First-principles data

the reaction N2O* → NO* + N* on Ru(0001) precovered with 1.3 cod per nm², 1.59 nm² cell, cod: 1,5-cyclooctadiene by harmonic transition-state theory on rev-vdW-DF2 (remark: this method missed its lab check on clean surfaces' barriers) => log10 of the forward rate constant in s⁻¹ at 200 °C 11.8, log10 of the forward rate constant in s⁻¹ at 300 °C 12.0, log10 of the forward rate constant in s⁻¹ at 400 °C 12.1, base-10 logarithm of the per-site reverse rate constant in s⁻¹ at 300 °C and unit coverages -6.8, log10(s_r) at 300 °C, with s_r the reactive sticking coefficient without blocking by the layer 0.0
the aqueous equilibrium [Ba(C2HO4)(H2O)7]⁺ + H2O ⇌ [Ba(C2O4)(H2O)8] + H⁺, ligand, in any protonation state: oxalate by ωB97M-V/SMD//B3LYP-D4 with no outer waters and a literature proton hydration energy (remark: this method missed its lab check; the method's mean absolute error on like measurements is 4.1 log units) => −log K_a at 25 °C 7.5, Δ_rG° at 25 °C 42.9 kJ/mol
alpha-quartz SiO2 (P3221), Os on Si's site, charge +2, spin 1, about C2 symmetry, nucleus: Si with 4 O at 1.58 to 1.74 Å, 3.25 Å from the atom with the most spin, mean of 2 alike by PBEsol on HSE06 geometries (remark: the ground state is unsure) => Voronoi atomic spin population ρ 0.009 electrons
wurtzite gallium nitride, Re atom occupying a Ga lattice site, charge state +2, 2 unpaired electrons, free-carrier scattering neglected, defect concentration 1 × 10²⁰ cm⁻³ by r²SCAN + T-matrix and Boltzmann transport (remark: this method missed its lab check on dopants that give free carriers; the defect's scattering is probably a little low; leaves out scattering by the defect's spin or reorientation) => mean phonon-defect scattering rate at 1 THz (force-constant perturbation only) 0.039 ns⁻¹, mean phonon-defect scattering rate at 1.5 THz (force-constant perturbation only) 0.21 ns⁻¹, mean phonon-defect scattering rate at 2 THz (force-constant perturbation only) 0.69 ns⁻¹, mean phonon-defect scattering rate at 3 THz (force-constant perturbation only) 4.2 ns⁻¹, mean phonon-defect scattering rate at 4 THz (force-constant perturbation only) 32 ns⁻¹, mean phonon-defect scattering rate at 6 THz (force-constant perturbation only) 39 ns⁻¹
monoclinic hafnium oxide, complex formed by a Mg atom occupying a Hf lattice site and a Sn atom occupying a Hf lattice site, charge -1, spin 1/2, about C1 symmetry, nucleus: O with 1 Sn at 2.04 Å and 2 Hf at 2.07 to 2.18 Å, 2.72 Å from the atom with the most spin by PBEsol on HSE06 geometries (remark: this charge is never the stable one) => isotropic hyperfine parameter a for ¹⁷O -5.55 MHz, uniaxial hyperfine constant b of the oxygen-17 nucleus (A∥ = a + 2b) -11.3 MHz, ¹⁷O nuclear quadrupole coupling e²Qq/h -3.35 MHz, Voronoi atomic spin population ρ 0.070 electrons
amorphous In-Ga-Zn-O (In:Ga:Zn = 2:1:2), O atom (bonded to 3 In and 1 Ga; 2.75 Å from the defect) at interstitial H (charge -1; as H on metal; nearest metals In at 1.8 Å, Zn at 1.9 Å, Ga at 2.7 Å, Zn at 2.8 Å and In at 3.6 Å) by r2SCAN meta-GGA (remark: such values missed their lab check; a learned potential made the glass; usually not the lowest form at this charge; includes a lasting rearrangement of the glass) => oxygen-17 quadrupolar coupling C_Q 3.45 MHz, quadrupolar asymmetry 0.71
a-HfO2/a-In3GaZn2O8 stack, Zn atom (bonded to 4 O at 1.91 to 2.07 Å; 2.1 Å from the defect's centre; 5.4 Å into the amorphous In3GaZn2O8 from the interface) at an O vacancy (charge 0; 4.0 Å into the amorphous In3GaZn2O8 from the interface) in a stack by PBEsol ΔSCF on HSE06 geometries (remark: atoms' shifts narrowly missed their lab check; one small model of the interface; includes a wider rearrangement of the stack; atoms move off their sites; the defect has rebonded away from its first site) => Zn 2p binding energy shift relative to the average inside the defect-free amorphous In3GaZn2O8 0.28 eV, initial-state contribution to the Zn 2p core-level shift relative to the mean line position inside defect-free amorphous In3GaZn2O8 0.42 eV, core-hole relaxation contribution to the Zn 2p chemical shift vs. the defect-free a-In3GaZn2O8 interior average -0.14 eV
uncovered (110) face of copper, surface Cu atom (bonded to 2 H and 7 Cu; 0.2 Å above the adsorbate-free surface's top heavy atom) beside the adsorbed product of the step H2 → H* + H* (H2 dissociates at a bond to H), surface concentration Γ = 0.93 nm⁻² by r²SCAN on r²SCAN+rVV10 geometries (remark: the product may have lower forms) => net Bader charge of the copper atom in the ground state 0.22 e, Q_Bader of Cu (final state, incl. core-hole charge) 0.72 e
the reaction CHNH2* → CNH2* + H* on Al/Ru-terminated RuAl(110) by RPBE//rev-vdW-DF2 => energy barrier for the surface reaction from the adsorbed initial state 0.30 eV
beta-Ga2O3 (C2/m), Sn on Ga's site next to interstitial O, charge 0, spin 1/2, on the Ga site with 6 O at a mean 2.00 Å, about C1 symmetry, nucleus: O with 2 Ga at 1.86 to 1.91 Å, 1 Sn at 2.05 Å and 1 O at 2.11 Å, 2.11 Å from the atom with the most spin by PBEsol on HSE06 geometries (remark: this charge is never the stable one) => isotropic hyperfine parameter a for ¹⁷O -31.9 MHz, uniaxial hyperfine constant b of the oxygen-17 nucleus (A∥ = a + 2b) -40.1 MHz, ¹⁷O nuclear quadrupole coupling e²Qq/h 1.92 MHz, Voronoi atomic spin population ρ 0.230 electrons
(2×1)-reconstructed Si0.5Ge0.5(100) with each dimer atom capped by a single H, Ti atom (in C9H21O3Ti; bonded to 3 O, and to Si of the surface) of the adsorbed product of the step Si-H* + Ti(OiPr)4 → Si-Ti(OiPr)3* + iPrOH, surface concentration Γ = 0.82 nm⁻² by PBEsol ΔSCF on r²SCAN+rVV10 geometries (remark: its lab check passed, but had no case like this; one random arrangement of the alloy; its calibration, in a metal, may not carry over; the product may have lower forms; less sure, as electrons probably drifted into a level that the hole pulls down; less sure for a transition metal in a compound) => binding energy E_b of the titanium 2p3/2 level with respect to the vacuum level of the surface without adsorbates (calibrated to one measured line) 460.74 eV
W_Ga with added H near the a-SiO2/a-InGaZnO4 interface, in the amorphous InGaZnO4, 0.3 Å away from interface 1 by TASK (remark: one site in one model; one charge is only metastable; the glass itself may hold the carrier; the passivant doesn't stay bonded at the defect; includes a wider rearrangement of the stack; its depth differs with its charge; not checked against measurements) => +2/+1 trap level above the valence band edge of amorphous InGaZnO4 2.98 eV, +2/0 trap level above the valence band edge of amorphous InGaZnO4 2.68 eV
β-Si3N4(0001) with a NH2 coverage of 6.0 nm⁻² and a NH coverage of 6.0 nm⁻², etch step (*N)2(*NH)Si(NH2) + HF(g) + NH3(g) → (*N)(*NH)SiF(NH2) + *NH + NH3(g) (HF breaking the Si-N back bond (to *N), with NH3 as the proton's relay), surface unit cell of 1.50 nm² by ωB97M-V//r²SCAN+rVV10 (remark: not checked against measurements; a better way to the gas may need less) => reaction energy of the product desorption step 0.31 eV
polar Pca2_1 HfO2(001) slab between the Mo faces of two MoN(0001) electrodes shorted together, monodomain ferroelectric 8 cation layers thick, NiAs-phase MoN strained to be commensurate with it, sharp interfaces, zero of polarization at cubic fluorite by PBEsol with a finer k-mesh on r²SCAN+rVV10 geometries (remark: the same calculation in r2SCAN+rVV10 missed its lab check; the electrode is strained by up to 5.7%; includes any change in the interface's bonding) => change in electron Schottky barrier height on polarization reversal (P away from minus toward the electrode) -0.63 eV
a free-standing (112) film of 8 cation layers cut from tetragonal (P42/nmc) Hf0.5Zr0.5O2, indexed on a 3.6 × 3.6 × 5.2 Å cell, Hf and Zr in alternate planes, with 1 × (O replaced by NH) on each face per 37 Å² cell by r²SCAN+rVV10 (remark: not checked against measurements; it may have no barrier to the lower form; sensitive to the arrangement of H; only metastable; the k-mesh can miss a band edge) => χ (bulk CBM, two-surface average) 1.78 eV
MFM capacitor at V = 0 (film: Pca21 ZrO2 (001), both electrodes: Mo (110)), 8 cation planes thick, bcc Mo strained to fit the film, abrupt single-domain model, polarization counted from cubic fluorite, with 1/2 O added for each outermost cation at its top interface, polarized away from the top interface, planes counted from the interface that the polarization points away from by r²SCAN+rVV10 (remark: not checked against measurements) => average cation charge from Bader analysis in cation layer 7 2.67 e, average cation charge from Bader analysis in cation layer 8 2.27 e
Al(N(CH3)2)3* on Al-terminated NiAl(100) by detailed balance with unit sticking on RPBE//rev-vdW-DF2 (remark: the same calculation in rev-vdW-DF2 missed its lab check on binding energies) => log10 of the desorption rate constant in s⁻¹ at 200 °C 1.5, log10 of the desorption rate constant in s⁻¹ at 300 °C 4.6, log10 of the desorption rate constant in s⁻¹ at 400 °C 6.7
substrate-free ZrO2 film 6 cation layers thick, cut parallel to the (101) plane of the tetragonal P42/nmc crystal, unpassivated, 1 substitutional Al on Zr and 1 F on O per 45 Å² cell in cation layer 1 from the surface, orientation indexed to a = 3.6 Å, b = 3.6 Å, c = 5.2 Å by one-shot HSE06 on r²SCAN+rVV10 orbitals and geometries (remark: not checked against measurements; the k-mesh can miss a band edge) => IP (surface near the dopants) 7.99 eV, ionization energy at the surface far from the dopants 7.89 eV, electron affinity χ on the dopant side 2.51 eV, electron affinity χ on the far side of the film 2.40 eV, calculated band gap (counting any surface states) 5.48 eV
Si2H6* → 2 SiH3* reaction on silicon-terminated NiSi2(111) carrying a 7.8 nm⁻² CO precoverage, 1.15 nm² surface supercell by harmonic transition-state theory on optB88-vdW//rev-vdW-DF2 (remark: the same calculation in rev-vdW-DF2 missed its lab check on clean surfaces' barriers; the layer has a lower arrangement that the search missed; counts from the reactant's rearranged layer; the top may be too high, as its layer is in a higher form than the reactant's; the layer is metastable) => log10(s_r) at 300 °C, with s_r the reactive sticking coefficient without blocking by the layer -11.4
the transition state of the gas-phase protolysis PtF6 + HN(CH3)2 → Pt(N(CH3)2)F5 + HF, triplet path by ωB97X-D3(BJ) => incipient H–F bond distance 0.97 Å, MBO of the forming H–F bond 0.84
elementary step Si3H8* → SiH3SiHSiH3* + H* on the Ni/Si-terminated NiSi(111) surface precovered by 1.9 acac nm⁻², 1.54 nm² cell, acac: acetylacetonate by rev-vdW-DF2 (remark: not checked against measurements; an adsorbed state may be short-lived) => reaction energy with each species adsorbed separately -1.17 eV
hydroxylated hexagonal La2O3(0001) (10.0 OH/nm²), surface O atom (bonded to 3 La, and to B of the adsorbate; 0.8 Å below the adsorbate-free surface's top heavy atom) beside reacted B2H6 (rearranged), surface concentration Γ = 0.83 nm⁻² by r²SCAN ΔSCF on r²SCAN+rVV10 geometries (remark: its lab check passed, but had no case like this; one of several forms of this termination; the surface is metastable, as it has a lower form; the substrate's O line converged slowly; other products may be lower) => O 1s XPS shift due to initial-state effects, measured from the substrate's own peak 0.88 eV
wurtzite zinc oxide, complex formed by a Sn atom occupying a Zn lattice site and a vacancy on the Zn sublattice, minimum-energy configuration at every charge state by DD-r²SCAN (remark: not checked against measurements) => algebraically smallest eigenvalue of P_ij, the elastic dipole tensor, in the +2 charge state with E_F at the valence-band edge (positive if the crystal expands) 0.4 eV, intermediate principal double-force moment of the defect (elastic dipole, positive = expansive), charge +2, Fermi level at the top of the valence band 14.3 eV, largest principal elastic dipole component, q = +2, Fermi level referenced to and set at the VBM (positive sign for lattice dilation) 14.4 eV
gaseous Mo(CO)5(PF3), name: pentacarbonyl(trifluorophosphine)molybdenum by G0W0@ωB97X-D3(BJ)//ωB97X-D3(BJ) (remark: not checked against measurements) => BE of occupied level 7 (levels counted from the highest, degeneracies grouped) 15.9 eV, BE of occupied level 8 (levels counted from the highest, degeneracies grouped) 16.1 eV, BE of occupied level 9 (levels counted from the highest, degeneracies grouped) 16.2 eV, BE of occupied level 10 (levels counted from the highest, degeneracies grouped) 16.4 eV, BE of occupied level 11 (levels counted from the highest, degeneracies grouped) 17.5 eV, BE of occupied level 12 (levels counted from the highest, degeneracies grouped) 18.6 eV